Calculations on a surface Ge atom (bonded to 3 Ge, and to Cl of the adsorbate; 0.5 Å below the adsorbate-free surface's top heavy atom) beside reacted BCl3 (split into BCl2 (on Ge) and Cl (on Ge)) on p(2×2) asymmetric-dimer reconstruction of clean Ge(100) (adsorbed at a surface density of 0.78 × 10¹⁴ per cm²) with PBEsol ΔSCF on r2SCAN+rVV10 geometries (remark: its lab check passed, but had no case like this; a 3p hole stands in for the 3d one; other products may be lower) yield a Ge 3d5/2 BE (vs. E_vac of the adsorbate-free surface, one-point calibration to experiment) of 34.23 eV and an EB(Ge 3d5/2) − EB(substrate Ge 3d5/2) of 0.40 eV.